compound  case  theory  remark  transition level above valence band of In0.5Ga0.5As (0/-1) [eV]  transition level above valence band of In0.5Ga0.5As (0/-2) [eV]  transition level above valence band of In0.5Ga0.5As (-1/-2) [eV]
O-vacancy defect close to the Al2O3-on-In0.5Ga0.5As(001) interface (In0.5Ga0.5As termination: As)  1.8 Å into the amorphous Al2O3 from interface 1, the upper As-terminated (001) face of In0.5Ga0.5As against Al2O3, at a site bonded to 4 Al  TASK  one site in one model; one charge is only metastable; the same calculation in HSE06 missed its lab check  1.14  1.10  1.05